Simulation summary

Task: estimate the r²SCAN result for hexagonal NSn3Zr5 (P63/mcm, #193).
Answer: reflectance at 450 nm 47 %, reflectance at 550 nm 47 %, reflectance at 633 nm 48 % and reflectance at 650 nm 49 %

Q: What does r²SCAN give for orthorhombic Ga5Ge (Cmmm, #65)?
A: The reflectance at 450 nm is 91 %, the reflectance at 550 nm is 90 %, the reflectance at 633 nm is 89 % and the reflectance at 650 nm is 89 %.

Task: estimate the r²SCAN result for rhombohedral Cr2GaV4 (R-3m, #166).
Answer: reflectance at 450 nm 55 %, reflectance at 550 nm 55 %, reflectance at 633 nm 54 % and reflectance at 650 nm 53 %

Q: What does r²SCAN give for tetragonal Ga2MgSc (P4/mmm, #123)?
A: The reflectance at 450 nm is 65 %, the reflectance at 550 nm is 65 %, the reflectance at 633 nm is 62 % and the reflectance at 650 nm is 61 %.

Task: estimate the r²SCAN result for hexagonal CuGa3Sn2Y3 (P-62m, #189).
Answer: reflectance at 450 nm 57 %, reflectance at 550 nm 58 %, reflectance at 633 nm 53 % and reflectance at 650 nm 53 %

Task: estimate the r²SCAN result for tetragonal Al4Ra (I4/mmm, #139).
Answer: reflectance at 450 nm 65 %, reflectance at 550 nm 63 %, reflectance at 633 nm 59 % and reflectance at 650 nm 59 %

Q: What does r²SCAN give for orthorhombic Al5BaPd3 (Cmcm, #63)?
A: The reflectance at 450 nm is 43 %, the reflectance at 550 nm is 53 %, the reflectance at 633 nm is 67 % and the reflectance at 650 nm is 68 %.

Task: estimate the r²SCAN result for Y3Ag2Sn4 (C2/m).
Answer: reflectance at 450 nm 50 %, reflectance at 550 nm 50 %, reflectance at 633 nm 51 % and reflectance at 650 nm 51 %

Task: estimate the r²SCAN result for rhombohedral Al9Ca5 (R-3m, #166).
Answer: reflectance at 450 nm 60 %, reflectance at 550 nm 58 %, reflectance at 633 nm 56 % and reflectance at 650 nm 56 %

Q: What does r²SCAN give for tetragonal GaGe3Pt4Y2 (P-4m2, #115)?
A: The reflectance at 450 nm is 41 %, the reflectance at 550 nm is 44 %, the reflectance at 633 nm is 53 % and the reflectance at 650 nm is 54 %.

Q: What does r2SCAN+rVV10 give for SrCaSb2As2 (Pm)?
A: The reflectance at 450 nm is 46 %, the reflectance at 550 nm is 53 %, the reflectance at 633 nm is 57 % and the reflectance at 650 nm is 58 %.

Q: What does r²SCAN give for tetragonal Ag3Mg2Y (P4/mmm, #123)?
A: The reflectance at 450 nm is 54 %, the reflectance at 550 nm is 67 %, the reflectance at 633 nm is 71 % and the reflectance at 650 nm is 72 %.

Task: estimate the r²SCAN result for tetragonal LaNi4P2 (P42/mnm, #136).
Answer: reflectance at 450 nm 39 %, reflectance at 550 nm 47 %, reflectance at 633 nm 52 % and reflectance at 650 nm 52 %

Task: estimate the r²SCAN result for orthorhombic AlRuTh (Pnma, #62).
Answer: reflectance at 450 nm 57 %, reflectance at 550 nm 56 %, reflectance at 633 nm 58 % and reflectance at 650 nm 59 %

Task: estimate the r²SCAN result for Ba3Au2Al2 (Immm).
Answer: reflectance at 450 nm 44 %, reflectance at 550 nm 58 %, reflectance at 633 nm 60 % and reflectance at 650 nm 61 %

Task: estimate the r²SCAN result for La2Au2Ga (P4/mbm).
Answer: reflectance at 450 nm 43 %, reflectance at 550 nm 56 %, reflectance at 633 nm 61 % and reflectance at 650 nm 61 %